Calculated properties

We ran RPBE//rev-vdW-DF2 on CH₃CH(CH₂)CH₃(ads) on θ-CuAl₂(001) (Al-term., 8.2 N/nm² preadsorbed) (1.46 nm² cell) (remark: the same calculation in rev-vdW-DF2 missed its lab check on clean surfaces; the surface itself rearranges; the layer rearranges into a higher form than its reference, and a lower one may exist; the layer has a lower arrangement that the search missed; the search may have missed a lower arrangement of the layer; may include a further rebuilding of the surface) and found that its formation energy ΔE_f with respect to gaseous CH₄ and H₂ is 3.12 eV and its ΔE_ads relative to the clean surface (positive = weaker adsorption) is 0.12 eV.
When atomic Co adsorbed on Co/Si-terminated CoSi(100) precovered with 15.4 Si per nm² (1.56 nm² cell) is calculated with r2SCAN+rVV10//rev-vdW-DF2 (remark: the same calculation in rev-vdW-DF2 missed its lab check on clean surfaces; the surface itself rearranges; the layer is metastable; the slab's lower magnetic state isn't used), the formation energy, Co(s) reference is -0.79 eV.
When Rh(100) with adsorbed CH₂CHC is calculated with optB88-vdW//rev-vdW-DF2 (remark: the same calculation in rev-vdW-DF2 missed its lab check), the formation energy ΔE_f with respect to gaseous CH₄ and H₂ is 2.39 eV.
When SiH2I adsorbed on Si-terminated Mo3Si(110) precovered with 3.7 PF3 per nm² (1.35 nm² cell) is calculated with RPBE//rev-vdW-DF2 (remark: the same calculation in rev-vdW-DF2 missed its lab check on clean surfaces), the energy of formation from SiH₄(g), HI(g) and H₂(g) is -0.51 eV.
When a Si vacancy near the interface of nitrided SiO2 on Si(110) (2.7 Å into the Si from interface 1, at a site bonded to 4 Si, Fermi level at the VBM of Si, against Si) is calculated with HISS (remark: one site in one model; not checked against measurements), the ΔE_f, charge state -1 is 5.04 eV.
We ran rev-vdW-DF2 on atomic O on Cp-precovered Ir(211) (1.6 Cp/nm²) (1.82 nm² cell) (remark: this method missed its lab check on clean surfaces) and found that its formation energy ΔE_f with respect to gaseous H₂O and H₂ is -0.18 eV.
We ran HSE06 hybrid DFT on interstitial F in amorphous Ga-Zn-O with an Ga/Zn atomic ratio of 1/1 (mean over 4 sites with 2 Zn around the defect's anion, Fermi level at the conduction band minimum, against ½F2) (remark: a learned potential made the glass; not checked against measurements) and found that its ΔE_f (charge -1) is -3.72 eV.
When atomic H on the (110) facet of CoAl terminated by both Al and Co, precovered with 3.3 PF₃ per square nanometre (0.91 nm² cell) is calculated with rev-vdW-DF2 (remark: this method missed its lab check on clean surfaces), the H₂(g)-referenced formation energy is -0.75 eV and the ΔE_ads relative to the clean surface (positive = weaker adsorption) is -0.01 eV.
When amorphous indium gallium oxide (1:1 In:Ga) with one O replaced by F (at an O site originally bonded to Ga at 1.84 Å, Ga at 1.84 Å, In at 2.18 Å, Fermi level at the conduction band minimum, against ½F2 and ½O2) is calculated with DD-PBE0 (remark: a learned potential made the glass; not checked against measurements; one site in one model; includes a lasting rearrangement of the glass), the ΔE_f (charge +1) is 0.00 eV.
We ran rev-vdW-DF2 on CH3O adsorbed on Mo(321) precovered with 7.2 Cl per nm² (1.11 nm² cell) (remark: this method missed its lab check on clean surfaces) and found that its energy of formation from CH₄(g), H₂O(g) and H₂(g) is -0.41 eV and its ΔE_ads relative to the clean surface (positive = weaker adsorption) is 0.42 eV.
When interstitial F in amorphous In-Ga-Zn-O with an In:Ga:Zn atomic ratio of 5:1:6 (at a site where it rests at charge -1 as a fluoride ion, with F bonded to Zn at 2.02 Å, In at 2.05 Å, Fermi level at the conduction band minimum, against ½F2) is calculated with HSE06 (relaxed in HSE06) (remark: a learned potential made the glass; not checked against measurements; one site in one model), the ΔE_f (charge -1) is -2.97 eV.
When Ga-on-Al substitutional defect near the amorphous Al₂O₃/amorphous InGa₃Zn₂O₈ heterointerface (1.8 Å into the amorphous Al2O3 from interface 1, at a site bonded to 4 O, Fermi level at the VBM of amorphous InGa3Zn2O8, against α-Ga and fcc Al) is calculated with HSE06 hybrid DFT (remark: one site in one model; a hybrid's energy for a metal is a doubtful reference; not checked against measurements), the ΔE_f, charge state 0 is 2.75 eV.
When surface-bound CHCHCHCHC on (210)-oriented HfSi (silicon termination, axial lengths b < c < a) is calculated with optB88-vdW//rev-vdW-DF2 (remark: the same calculation in rev-vdW-DF2 missed its lab check), the formation energy ΔE_f with respect to gaseous CH₄ and H₂ is 5.02 eV.
We ran optB88-vdW//rev-vdW-DF2 on CH3CHCH3 adsorbed on Al/Cu-terminated η2-CuAl(001) (axes b < c < a) (remark: the same calculation in rev-vdW-DF2 missed its lab check) and found that its formation energy ΔE_f with respect to gaseous CH₄ and H₂ is 1.10 eV.
When atomic H adsorbed on Ru/Si-terminated CsCl-type RuSi(110) precovered with 8.2 CH3 per nm² (0.97 nm² cell) is calculated with r2SCAN+rVV10//rev-vdW-DF2 (remark: the same calculation in rev-vdW-DF2 missed its lab check on clean surfaces; the surface itself rearranges), the H₂(g)-referenced formation energy is -0.01 eV and the ΔE_ads relative to the clean surface (positive = weaker adsorption) is 0.26 eV.
When In_As near the HfO₂/In-terminated InAs(001) interface (5.0 Å into the InAs from interface 2, the lower cation-terminated (001) face of InAs against HfO2, at a site bonded to 4 In, Fermi level at the VBM of InAs, against tetragonal In and grey As) is calculated with HISS (remark: one site in one model; includes a wider rearrangement of the stack; a hybrid's energy for a metal is a doubtful reference; not checked against measurements), the ΔE_f, charge state +3 is 2.46 eV.